First-principles data

compound & symmetry & system & theory & remark & formation enthalpy [eV] \\
\hline
CaCu6As2 & P4/mmm & neutral B interstitial, 36-atom cell, from the pure elements & MACE-MPA-0 (machine-learned potential) & - & 1.7 \\
wurtzite CdTe & P63mc & neutral Te vacancy, 36-atom cell, Te-rich & DFT (r2SCAN) & doubtful & 2.9 \\
Mo$_{5}$N$_{4}$Ti$_{2}$V & Pmm2 & neutral vacancy on the molybdenum sublattice (site 1 of 5), 24-site supercell, all Δμ = 0 relative to the elemental phases & DFT (LDA) & doubtful: it includes the strain energy of another functional's geometry & 3.1 \\
Se$_{10}$Sn$_{3}$Ta$_{2}$ & P$\bar{1}$ & neutral vacancy on the selenium sublattice (site 2 of 5), 30-site supercell, all Δμ = 0 relative to the elemental phases & GAM & doubtful: it includes the strain energy of another functional's geometry & 0.6 \\
In$_{10}$La$_{2}$Ni & I4/mmm & neutral indium on the lanthanum site, 26-site supercell, all Δμ = 0 relative to the elemental phases & DFT (r2SCAN) & doubtful & 2.3 \\
PtTa$_{8}$ & I4/mmm & neutral platinum on the tantalum site (8-fold site), in the tantalum-rich limit, using a cell of 27 atoms & DFT (r2SCAN) & - & 1.3 \\
N$_{2}$TiW & P3m1 & neutral vacancy on the tungsten sublattice (site 2 of 2), 32-site supercell, all Δμ = 0 relative to the elemental phases & PET-OMAD-S (machine-learned potential) & - & 1.2 \\
Ga$_{4}$In$_{3}$Sb$_{7}$ & P1 & neutral vacancy on the antimony sublattice (site 7 of 7), 28-site supercell, all Δμ = 0 relative to the elemental phases & DFT-PBEsol & - & 2.4 \\